Calculated properties

SCAN+rVV10 gives a neutral Li vacancy in LiNi2IO6 [R3] (40-atom cell) a M_tot per cell of 1.001 μ_B and a maximum local spin moment of 1.664 μ_B.